At the r2SCAN+rVV10 level, a perovskite SrTiO<sub>3</sub>/CaTiO<sub>3</sub> (110) superlattice (3 and 1 cation planes in turn, stress-free, space group Pnc2, pseudocubic axes a ≤ b) (remark: not checked against measurements; omits the quantum motion that keeps real SrTiO3 non-polar) shows a mean polar displacement of Ti along a of 0.000 Å, a mean polar displacement of Ti along b of 0.000 Å and a mean polar displacement of Ti along c of 0.097 Å.